Ba2InSn3 [Fmmm] by r²SCAN → plasma frequency ωp 3.36 eV, √⟨v_F²⟩ 5.15 ×10⁵ m/s, ρ0λ product 24.7 ×10⁻¹⁶ Ω m², minimum plasma frequency 1.78 eV, highest plasma frequency ωp in any direction 4.72 eV, ρλ along the most favorable axis 13.9 ×10⁻¹⁶ Ω m²
tetragonal Se5Sr4Y [I4/m, tetragonal] by r²SCAN+rVV10 → plasma frequency ωp 2.61 eV, √⟨v_F²⟩ 5.32 ×10⁵ m/s, ρ0λ product 40.0 ×10⁻¹⁶ Ω m², minimum plasma frequency 2.43 eV, highest plasma frequency ωp in any direction 2.92 eV, ρλ along the most favorable axis 32.7 ×10⁻¹⁶ Ω m²
Y2Ru4IrB4 [Fmmm] by r²SCAN → plasma frequency ωp 3.19 eV, √⟨v_F²⟩ 3.14 ×10⁵ m/s, ρ0λ product 17.0 ×10⁻¹⁶ Ω m², minimum plasma frequency 2.57 eV, highest plasma frequency ωp in any direction 3.71 eV, ρλ along the most favorable axis 15.2 ×10⁻¹⁶ Ω m²
CsK2VBr8 [P2/m] by r²SCAN+rVV10 → plasma frequency ωp 2.20 eV, √⟨v_F²⟩ 5.53 ×10⁵ m/s, ρ0λ product 90.8 ×10⁻¹⁶ Ω m², minimum plasma frequency 0.03 eV, highest plasma frequency ωp in any direction 3.74 eV, ρλ along the most favorable axis 38.6 ×10⁻¹⁶ Ω m²
monoclinic AuCa6N [C2/m, monoclinic] by r²SCAN+rVV10 → plasma frequency ωp 2.58 eV, √⟨v_F²⟩ 3.56 ×10⁵ m/s, ρ0λ product 27.9 ×10⁻¹⁶ Ω m², minimum plasma frequency 2.30 eV, highest plasma frequency ωp in any direction 2.92 eV, ρλ along the most favorable axis 21.9 ×10⁻¹⁶ Ω m²
orthorhombic Au3KSn3 [Pmmn, orthorhombic] by r²SCAN → plasma frequency ωp 4.21 eV, √⟨v_F²⟩ 7.07 ×10⁵ m/s, ρ0λ product 21.0 ×10⁻¹⁶ Ω m², minimum plasma frequency 3.70 eV, highest plasma frequency ωp in any direction 4.71 eV, ρλ along the most favorable axis 18.0 ×10⁻¹⁶ Ω m²
cubic EuPo [Fm-3m, cubic] by r²SCAN+rVV10 → plasma frequency ωp 0.82 eV, √⟨v_F²⟩ 2.82 ×10⁵ m/s, ρ0λ product 237 ×10⁻¹⁶ Ω m², degree of spin polarization of the current 100 %
BiCd2HfO6 [R3] by r²SCAN → plasma frequency ωp 1.07 eV, √⟨v_F²⟩ 2.01 ×10⁵ m/s, ρ0λ product 96.0 ×10⁻¹⁶ Ω m², minimum plasma frequency 1.06 eV, highest plasma frequency ωp in any direction 1.08 eV, ρλ along the most favorable axis 89.3 ×10⁻¹⁶ Ω m²
tetragonal Bi2Cu2O4SrTe2 [I4/mmm, tetragonal] by r²SCAN+rVV10 → plasma frequency ωp 2.72 eV, √⟨v_F²⟩ 4.07 ×10⁵ m/s, ρ0λ product 31.7 ×10⁻¹⁶ Ω m², minimum plasma frequency 0.80 eV, highest plasma frequency ωp in any direction 3.28 eV, ρλ along the most favorable axis 22.4 ×10⁻¹⁶ Ω m²
orthorhombic Al9Mg3Pd2 [Immm, orthorhombic] by r²SCAN → plasma frequency ωp 5.23 eV, √⟨v_F²⟩ 8.09 ×10⁵ m/s, ρ0λ product 15.2 ×10⁻¹⁶ Ω m², minimum plasma frequency 4.60 eV, highest plasma frequency ωp in any direction 5.56 eV, ρλ along the most favorable axis 13.8 ×10⁻¹⁶ Ω m²
tetragonal Ga2HfNi9 [P4/mmm, tetragonal] by r²SCAN → plasma frequency ωp 2.74 eV, √⟨v_F²⟩ 2.28 ×10⁵ m/s, ρ0λ product 19.0 ×10⁻¹⁶ Ω m², minimum plasma frequency 2.31 eV, highest plasma frequency ωp in any direction 2.93 eV, ρλ along the most favorable axis 16.3 ×10⁻¹⁶ Ω m²
monoclinic RhS4Ti2 [C2/m, monoclinic] by r²SCAN → plasma frequency ωp 2.94 eV, √⟨v_F²⟩ 3.12 ×10⁵ m/s, ρ0λ product 19.5 ×10⁻¹⁶ Ω m², minimum plasma frequency 2.56 eV, highest plasma frequency ωp in any direction 3.29 eV, ρλ along the most favorable axis 16.7 ×10⁻¹⁶ Ω m²